First-principles data

We ran rev-vdW-DF2 on SnTiPtSe6 (P-31m, trigonal) and found that its atomic volume is 23.2 A^3/atom.